DFT results

Q: What does GGA-PBEsol give for w-indium(III) nitride (under biaxial strain of +1.5% in the (0001) plane)?
A: The length of lattice vector a is 3.584 Å, the lattice constant c is 5.634 Å, the density is 6.827 g cm⁻³, the average nearest-neighbor distance is 2.168 Å, the shortest N–neighbor distance in the first coordination shell is 2.168 Å and the distance from N to its farthest first-shell neighbor is 2.169 Å.
As measured, unstrained InN (P63mc) has a = 3.533, c = 5.693 Å (300 K). As measured, unstrained InN (wurtzite, P63mc) has a density of 6.813 g/cm³ (300 K, X-ray density).

Task: estimate the r²SCAN result for galena (lead sulphide) (Fm-3m).
Answer: length of lattice vector a 5.975 Å, density 7.451 g cm⁻³, average nearest-neighbor distance 2.987 Å, shortest Pb–neighbor distance in the first coordination shell 2.987 Å and distance from Pb to its farthest first-shell neighbor 2.987 Å
Experiment gives it a = 5.93 Å (rock salt, 298 K) and a density of 7.5 g/cm³ (300 K).

Q: What does GGA-PBEsol give for T2-MgAl2C2 (P-3m1)?
A: The length of lattice vector a is 3.376 Å, the lattice constant c is 5.771 Å, the density is 2.982 g cm⁻³, the average nearest-neighbor distance is 2.102 Å, the shortest Mg–neighbor distance in the first coordination shell is 2.492 Å and the distance from Mg to its farthest first-shell neighbor is 2.806 Å.
Experiment gives it a = 3.377 Å.

Task: estimate the GGA-PBEsol result for Ti2NbRu3 (P4/mmm).
Answer: length of lattice vector a 3.059 Å, lattice constant c 9.327 Å, density 9.357 g cm⁻³ and average nearest-neighbor distance 2.645 Å